DFT results

## monoclinic HfO2 [P21/c], Si on Hf's site next to Ta on Hf's site, charge -1
r²SCAN results
Bader charge of O (mean over 2 atoms 1.4 Å from the defect's centre): -1.25 e
Bader charge of O (one atom 2.6 Å from the defect's centre): -1.46 e
Bader charge of O (one atom 3.0 Å from the defect's centre, the lower in value of 2 sorts there): -1.33 e
Bader charge of O (one atom 3.0 Å from the defect's centre, the higher in value of 2 sorts there): -1.26 e
Bader charge of O (one atom 3.1 Å from the defect's centre, the lower in value of 2 sorts there): -1.46 e
Bader charge of O (one atom 3.1 Å from the defect's centre, the higher in value of 2 sorts there): -1.34 e